DFT results

Q: What does r2SCAN give for a (101)-oriented Pd₅Ni surface (P4/mmm, No. 123) (10.6 Å thick film)?
A: The surface energy is 1.8 J/m2.

Task: estimate the WC result for a (0001)-oriented Co surface (P6/mmm, No. 191) (10.4 Å thick film).
Answer: density of states within about 0.2 eV of the Fermi level 0.865 states/eV per atom, spin polarisation near the Fermi level -56.80 % and largest spin moment on one atom 1.976 μB

Task: estimate the r2SCAN result for Sn substituting for Ga in Hf2Cu2Ga (P4/mbm) (1 in 6).
Answer: substitution energy 0.0 eV

Q: What does HSE06 give for Ti₄Ru₂NiPtBi₄ (I4̄, No. 82)?
A: The computed band gap is 0.9 eV.

Q: What does WC give for Pd substituting for Sn in A15 V3Sn (Pm-3n) (1 in 8) (remark: doubtful: it includes the strain energy of another functional's geometry)?
A: The substitution energy is 0.2 eV.

Task: estimate the HSE06 result for a v_{In}⁰ center (site 2 of 8) in In₄P₂AsSb (Cm, No. 8) (supercell of 32 atoms).
Answer: computed gap between filled and empty levels 0.000 eV

Q: What does PBEsol give for a (101̄0)-oriented Rb₂PuCl₆ surface (P3̄m1, No. 164) (18.8 Å thick film)?
A: The surface energy is 0.1 J/m2.

Task: estimate the mBEEF result for HoNi₂B₂C (I4/mmm, No. 139).
Answer: density of states within about 0.2 eV of the Fermi level 0.670 states/eV per atom, spin polarisation near the Fermi level -36.56 % and largest spin moment on one atom 3.731 μB

Task: estimate the HSE06 result for YRhAl₅ (P4/mmm, No. 123).
Answer: bulk modulus 101 GPa

Q: What does SCAN+rVV10 give for the (001) surface of Sc2N (I41/amd) (7.1 Å film)?
A: The work function is 2.9 eV.

Task: estimate the r2SCAN+rVV10 result for the (010) surface of Ti5V3C2N2 (Cm) (10.2 Å film).
Answer: magnetic moment 0.3 μB/atom

Task: estimate the HSE06 result for the (001) surface of UPt (Cmcm) (6.0 Å film).
Answer: density of states within about 0.2 eV of the Fermi level 0.630 states/eV per atom, spin polarisation near the Fermi level 19.04 % and largest spin moment on one atom 1.945 μB

Q: What does HSE06 give for a (100)-oriented In₅Sn₆ surface (C2/m, No. 12) (9.1 Å thick film)?
A: The work function is 4.1 eV.

Task: estimate the SevenNet-l3i5 (machine-learned potential) result for a v_{B}⁰ center in Ru₄Al₃B₂ (P4/mmm, No. 123) (vs. pure elements, 36 atoms/cell).
Answer: formation energy 1.6 eV

Q: What does HSE06 give for a Zn_{Ni}⁰ center (site 2 of 2) in Ni₆ZnSn (P6̄m2, No. 187) (supercell of 24 atoms) (remark: doubtful)?
A: The spin polarisation near the Fermi level is -18.73 % and the net spin moment of the cell is 8.259 μB.

Q: What does HSE06 give for the (100) surface of VRh2Pt (Ama2) (6.5 Å film)?
A: The computed band gap is 0.0 eV.